{"compound": "kyanite (Al2SiO5)", "system": "neutral vacancy on the aluminum sublattice (VAl) (site 3 of 4), 32-atom cell", "method": "DFT-LDA", "net spin moment of the cell [μB]": 2.999}